First-principles data

Calculations on rhombohedral SrZnO2 (strontium zincate) (space group R-3m, no. 166) with DFT (r2SCAN) yield a band gap pressure coefficient of 29.6 meV/GPa, a computed volumetric deformation potential of the energy gap of -1.77 eV, a computed rate of change of the minimum vertical gap with the natural logarithm of volume of -2.05 eV and a modulus of hydrostatic compression of 59.7 GPa.
With DFT (r2SCAN), we obtain for Ba2AuF6 (space group Cmce) a band gap pressure coefficient of -1.3 meV/GPa, a computed volumetric deformation potential of the energy gap of 0.07 eV, a computed rate of change of the minimum vertical gap with the natural logarithm of volume of 1.02 eV, a fractional change in magnetic moment per fractional change in volume of 0.00 and a modulus of hydrostatic compression of 49.7 GPa.
Calculations on CuScTe2 (space group C2/m) with r2SCAN+rVV10 yield a band gap pressure coefficient of -63.7 meV/GPa, a computed volumetric deformation potential of the energy gap of 3.16 eV, a computed rate of change of the minimum vertical gap with the natural logarithm of volume of 1.91 eV and a modulus of hydrostatic compression of 49.6 GPa.
Calculations on Ag2ZnF5 (space group Cc) with DFT (r2SCAN) yield a band gap pressure coefficient of -7.5 meV/GPa, a computed volumetric deformation potential of the energy gap of 0.44 eV, a computed rate of change of the minimum vertical gap with the natural logarithm of volume of 0.86 eV, a fractional change in magnetic moment per fractional change in volume of 0.00 and a modulus of hydrostatic compression of 58.6 GPa.
Calculations on MnTiVSe2S2 (space group Cm) with DFT (r2SCAN) yield a band gap pressure coefficient of -7.8 meV/GPa, a computed volumetric deformation potential of the energy gap of 0.48 eV, a computed rate of change of the minimum vertical gap with the natural logarithm of volume of 1.87 eV, a fractional change in magnetic moment per fractional change in volume of 0.39 and a modulus of hydrostatic compression of 62.2 GPa.
Calculations on cubic NbRuCuSn (space group F-43m, no. 216) with DFT (r2SCAN) yield a band gap pressure coefficient of -5.8 meV/GPa, a computed volumetric deformation potential of the energy gap of 1.13 eV, a computed rate of change of the minimum vertical gap with the natural logarithm of volume of -1.55 eV and a modulus of hydrostatic compression of 194 GPa.
Calculations on monoclinic CaAu(SeO3)2 (space group C2/c, no. 15) with DFT (r2SCAN) yield a band gap pressure coefficient of 2.9 meV/GPa, a computed volumetric deformation potential of the energy gap of -0.13 eV, a computed rate of change of the minimum vertical gap with the natural logarithm of volume of -0.20 eV, a fractional change in magnetic moment per fractional change in volume of -0.06 and a modulus of hydrostatic compression of 47.0 GPa.
Calculations on monoclinic MgGe(PO4)2 (space group C2/m, no. 12) with DFT (r2SCAN) yield a band gap pressure coefficient of 32.7 meV/GPa, a computed volumetric deformation potential of the energy gap of -2.78 eV, a computed rate of change of the minimum vertical gap with the natural logarithm of volume of -2.47 eV and a modulus of hydrostatic compression of 85.3 GPa.
With DFT (r2SCAN), we obtain for orthorhombic KGa(SeO3)2 (space group Pnma, no. 62) a band gap pressure coefficient of 25.0 meV/GPa, a computed volumetric deformation potential of the energy gap of -0.97 eV, a computed rate of change of the minimum vertical gap with the natural logarithm of volume of -0.97 eV and a modulus of hydrostatic compression of 38.7 GPa.
Calculations on rhombohedral YIn(BO3)2 (space group R-3, no. 148) with DFT (r2SCAN) yield a band gap pressure coefficient of 57.0 meV/GPa, a computed volumetric deformation potential of the energy gap of -8.79 eV, a computed rate of change of the minimum vertical gap with the natural logarithm of volume of -9.09 eV and a modulus of hydrostatic compression of 154 GPa.
Calculations on monoclinic C8H9F8N4NiP (space group C2/c, no. 15) with r2SCAN+rVV10 yield a band gap pressure coefficient of -112 meV/GPa, a computed volumetric deformation potential of the energy gap of 3.21 eV, a computed rate of change of the minimum vertical gap with the natural logarithm of volume of 2.81 eV, a fractional change in magnetic moment per fractional change in volume of -0.10 and a modulus of hydrostatic compression of 28.8 GPa.
With r2SCAN+rVV10, we obtain for RbPd2Te3 (space group R-3m) a band gap pressure coefficient of -89.7 meV/GPa, a computed volumetric deformation potential of the energy gap of 2.06 eV, a computed rate of change of the minimum vertical gap with the natural logarithm of volume of 2.22 eV and a modulus of hydrostatic compression of 22.9 GPa.
With r2SCAN+rVV10, we obtain for monoclinic C12H17KO (space group P21, no. 4) a band gap pressure coefficient of -201 meV/GPa, a computed volumetric deformation potential of the energy gap of 1.66 eV, a computed rate of change of the minimum vertical gap with the natural logarithm of volume of 1.62 eV and a modulus of hydrostatic compression of 8.3 GPa.
With r2SCAN+rVV10, we obtain for C8H4Cu3N7 (space group C2/c) a band gap pressure coefficient of -22.0 meV/GPa, a computed volumetric deformation potential of the energy gap of 0.85 eV, a computed rate of change of the minimum vertical gap with the natural logarithm of volume of 0.82 eV and a modulus of hydrostatic compression of 38.6 GPa.
With r2SCAN+rVV10, we obtain for tetragonal CeNI (space group P4/nmm, no. 129) a band gap pressure coefficient of -4.7 meV/GPa, a computed volumetric deformation potential of the energy gap of 0.13 eV, a computed rate of change of the minimum vertical gap with the natural logarithm of volume of 0.13 eV and a modulus of hydrostatic compression of 27.8 GPa.
With r2SCAN+rVV10, we obtain for monoclinic V2Se9 (space group C2/c, no. 15) a band gap pressure coefficient of -123 meV/GPa, a computed volumetric deformation potential of the energy gap of 2.17 eV, a computed rate of change of the minimum vertical gap with the natural logarithm of volume of 1.99 eV, a fractional change in magnetic moment per fractional change in volume of 0.71 and a modulus of hydrostatic compression of 17.7 GPa.